Calculated properties

Formula; Case; Method; Remark; ⁹¹Zr isotropic hyperfine coupling constant [MHz]
m-zirconium dioxide; pair made of a substitutional Nb impurity at the Zr site and an O vacancy defect, charge +2, spin 1/2, on the O site with 3 Zr at a mean 2.09 Å, about C1 symmetry, nucleus: Zr with 7 O at 2.05 to 2.28 Å, 3.4 Å from the atom with the most spin; r²SCAN on HSE06 geometries; "hardly checked against measurements for such a metal; the isotropic part is numerically unsure by about 3 MHz; the isotropic part lacks core polarization; in a test radical the isotropic part was over 25% off the all-electron value"; -12.1